* 2×1-reconstructed Si(001) with all other surface sites terminated by Cl, reaction NH3(g) → NH2* + H* (dissociative adsorption) at the two atoms of one dimer (bare Si and bare Si), 2.36 nm² cell: r2SCAN+rVV10 (remark: this method missed its lab check on barriers) activation barrier (from the adsorbed state) 1.05 eV, transition-state energy (relative to the separated reactants) -0.93 eV, reverse barrier 1.72 eV
* OH-covered a-SiO$_2$ with 4.1 OH nm⁻², reaction O-SiH2I* + H2O → O-SiH2(OH)* + HI (co-reactant's ligand exchange; following O-H* + SiH2I2 → O-SiH2I* + HI; the grafted Si is bonded to one O of the surface), 1.45 nm² cell: r2SCAN+rVV10 (remark: this method missed its lab check on barriers; one patch of a glass that a learned potential made) activation barrier (from the adsorbed state) 0.62 eV, transition-state energy (relative to the separated reactants) 0.06 eV, reverse barrier (from the adsorbed products) 0.74 eV
* clean Si-terminated Ge(001)-(2×1), reaction SiH2Cl2(g) → SiH2Cl* + Cl* (dissociative adsorption; the two halves go to the two atoms of one dimer) at whichever two nearby dimer atoms give the lowest path (bare Si and bare Si), 2.56 nm² cell: HSE06-D3(BJ)//r2SCAN+rVV10 (remark: r2SCAN+rVV10 missed its lab check on barriers) activation barrier (from the adsorbed state) 0.03 eV, transition-state energy (relative to the separated reactants) -0.52 eV, reverse barrier 1.94 eV, overall barrier (largest rise from any state to a later one) 0.03 eV
* H-covered 4H-SiC(0001) with bilayer steps, apart from the reacting sites, reaction CH3* + H* → CH2* + H2(g) (elimination from an adsorbed fragment; the group's H leaves with the other site's H, and its C atom bonds to that site) at an atom of a step's edge and a top atom bonded to it (C-CH3 and Si-H), 2.62 nm² cell: rev-vdW-DF2//r2SCAN+rVV10 (remark: not checked against measurements) activation barrier 3.41 eV, reverse barrier (from the adsorbed products) 1.23 eV
* clean TiN(100) surface, reaction Ru(tmm)(CO)3 → Ru(tmm)(CO)2* + CO* (Ru(tmm)(CO)3 = tricarbonyl(trimethylenemethane)ruthenium) at a full inhibitor layer of butylamine (bound by BuNH2 → C4H10N* + ½ H2; 5.6 per nm²), 1.78 nm² cell: rev-vdW-DF2//r2SCAN+rVV10 (remark: not checked against measurements; from a constrained structure, not a true saddle; its electronic state is in doubt) activation barrier (from the adsorbed state) 4.27 eV
* clean Ru(0001), reaction Ta(NtBu)(NMe2)3 → Ta(NtBu)(NMe2)2* + NMe2* (Ta(NtBu)(NMe2)3 = (tert-butylimido)tris(dimethylamido)tantalum), 1.01 nm² cell: r2SCAN+rVV10 (remark: this method missed its lab check on barriers; crowded by its periodic images) activation barrier (from the adsorbed state) 0.38 eV, transition-state energy (relative to the separated reactants) -3.64 eV
* adsorbate-free rutile-type TiO$_2$(110), ligand transfer O* + NbF5 → O-NbF4* + F*, which hands F to a top Ti atom (originally bonded to 5 O), 1.15 nm² cell: r2SCAN+rVV10 (remark: not checked against measurements; a higher saddle may lie on the way; sensitive to the slab's thickness) activation barrier (from the adsorbed state) 0.04 eV, transition-state energy (relative to the separated reactants) -2.04 eV, reverse barrier 0.08 eV, overall barrier (largest rise from any state to a later one) 0.04 eV
* β-Si$_3$N$_4$(0001) with NH$_2$ and NH coverages of 6.0 and 6.0 nm⁻², etch step (*N)2(*NH)Si(OCH3) + HF(g) → (*N)2(*NH)SiF + CH3OH(g) (HF replacing OCH3), 1.50 nm² cell: HSE06-D3(BJ)//r2SCAN+rVV10 (remark: r2SCAN+rVV10 missed its lab check on barriers) activation barrier (from the adsorbed state) 2.02 eV, transition-state energy (relative to the separated reactants) 1.37 eV, reverse barrier (from the adsorbed products) 2.20 eV
* otherwise uncovered (110) surface of GaAs, reaction Ga(CH3)2* → GaCH3* + CH3* (decomposition of an adsorbed fragment; the group's CH3 moves to a surface Ga atom that is bonded to its site, and its Ga atom bonds to a surface As atom that is two bonds from its site) at two bonded surface atoms (Ga-CH3 and As-Ga(CH3)2), 1.35 nm² cell: RPBE//r2SCAN+rVV10 (remark: r2SCAN+rVV10 missed its lab check on barriers; a lower path may exist) activation barrier 0.61 eV, reverse barrier 0.39 eV
* H-covered Ge(110) surface, apart from the reacting sites, reaction GeCl4(g) → GeCl3* + Cl* (dissociative adsorption) at two bonded surface atoms (bare Ge and bare Ge), 1.36 nm² cell: HSE06-D3(BJ)//r2SCAN+rVV10 with a ωB97M-V cluster correction (remark: r2SCAN+rVV10 missed its lab check on barriers) activation barrier (from the adsorbed state) 0.35 eV, transition-state energy (relative to the separated reactants) -0.17 eV, reverse barrier 2.23 eV, overall barrier (largest rise from any state to a later one) 0.35 eV
* amorphous HfO$_2$ (6.7 F nm⁻²), ligand transfer F* + SnCl4 → Cl* + SnFCl3, which hands Cl to a top Hf atom (originally bonded to 5 F and 1 O), 1.19 nm² cell: r2SCAN+rVV10 (remark: this method missed its lab check on barriers; a higher saddle may lie on the way; a lower path may exist; one patch of a glass that a learned potential made; the barrier may be largely the molecule's release from another site; the surface is metastable, as it has a lower form) activation barrier (from the adsorbed state) 0.76 eV, transition-state energy (relative to the separated reactants) -0.48 eV, reverse barrier (from the adsorbed products) 0.21 eV, overall barrier (largest rise from any state to a later one, desorption included) 1.80 eV
* OH-covered a-InGaZnO$_4$ with 6.9 OH nm⁻², reaction O-ZnEt* + H2O → O-Zn(OH)* + C2H6 (co-reactant's ligand exchange; following O-H* + ZnEt2 → O-ZnEt* + C2H6; the grafted Zn is bonded to two O of the surface), 1.16 nm² cell: HSE06-D3(BJ)//r2SCAN+rVV10 (remark: r2SCAN+rVV10 missed its lab check on barriers; one patch of a glass that a learned potential made; the barrier may be largely the molecule's release from another site) activation barrier (from the adsorbed state) 1.47 eV, transition-state energy (relative to the separated reactants) 0.57 eV, reverse barrier (from the adsorbed products) 1.08 eV
* amorphous Al$_2$O$_3$ film surface with an areal OH density of 7.2/nm², reaction HfI4 → HfI3* + I*, 1.11 nm² cell: optB88-vdW//r2SCAN+rVV10 (remark: r2SCAN+rVV10 missed its lab check on barriers; includes a surface proton's move; one patch of a glass that a learned potential made; other bonds change too; the slab has a lower form) activation barrier (from the adsorbed state) 0.22 eV
* amorphous WO3 with 4.1 OH per nm² (a model of tungsten's native oxide), reaction [C2H3O2]* + Ru(EtCp)2 → EtCp* + [C2H3O2]Ru(EtCp) (Ru(EtCp)2 = bis(ethylcyclopentadienyl)ruthenium) at a full inhibitor layer of acetic acid (bound by AcOH + OH* → C2H3O2* + H2O; 3.4 per nm²), less one molecule per cell,, 1.46 nm² cell: r2SCAN+rVV10 (remark: not checked against measurements; a higher saddle may lie on the way; an inhibitor lifts off the surface, over an unknown barrier; from a constrained structure, not a true saddle; its electronic state is in doubt; may be too low, as electrons probably enter the slab's coarsely sampled conduction band; one patch of a glass that a learned potential made) activation barrier (from the adsorbed state) 2.38 eV
* Re(0001) with 1.0 Cl/nm² on the terrace, etch step *ReCl2 + *Cl → ReCl3(g) (the Re is an adatom, and takes Cl from the terrace), 1.05 nm² cell: rev-vdW-DF2//r2SCAN+rVV10 (remark: not checked against measurements; a higher saddle may lie on the way) activation barrier 1.05 eV, reverse barrier (from the adsorbed products) 0.02 eV
* amorphous Si2N2O with 1.7 NH2, 3.4 OH and 3.4 NH per nm², reaction O-H* + PH3 → O-PH2* + H2, 1.18 nm² cell: rev-vdW-DF2//r2SCAN+rVV10 (remark: r2SCAN+rVV10 missed its lab check on barriers; its edge-sharing tetrahedra may be unusually reactive; one patch of a glass that a learned potential made; the slab has a lower form) activation barrier (from the adsorbed state) 2.52 eV, transition-state energy (relative to the separated reactants) 2.22 eV
* a-Al$_2$SiO$_5$, reaction Al-O + H2O → Al-OH + H-O of one molecule with one Al-O bond, at one 1.81 Å bond picked as typical, with the attacked Al bonded to 4 O, and the leaving O to 3 Al at angles of 110° and 115° to the bond: PBE0-D3(BJ) on r2SCAN+rVV10 geometries (remark: barely checked against measurements; a learned potential made the glass; other bonds change too; probably about 0.2 eV too low, to judge by coupled cluster on molecules; the search is unsure in glasses with a metal; includes the molecule's move from another atom, where it may react more easily; the attacked bond doesn't fully break) activation barrier (from the molecule's lowest state beside the bond) 2.22 eV
* bare Pt(111), etch step HCl(g) → Cl (on 3 Pt) + H (on 1 Pt) (HCl breaking its H-Cl bond), 1.07 nm² cell: r2SCAN+rVV10 (remark: not checked against measurements; no saddle was found) activation barrier (from the start of the path) 0.00 eV
* clean Al(111), reaction MoCl5 → MoCl4* + Cl* (dissociative adsorption), 1.10 nm² cell: r2SCAN+rVV10 (remark: this method missed its lab check on barriers) activation barrier (from the adsorbed state) 0.18 eV, transition-state energy (relative to the separated reactants) -3.64 eV, reverse barrier 0.46 eV